Computed values

Calculations on AsInN2Ti4 (No. 187) (keeping the Ti4AuInN2 lattice) with HSEsol yield a density of states within about 0.2 eV of the Fermi level of 0.450 states/eV per atom.

Calculations on Ge3Pb4Si (No. 156) with r²SCAN (remark: without LO-TO splitting) yield a highest zone-center phonon frequency of 332 cm-1.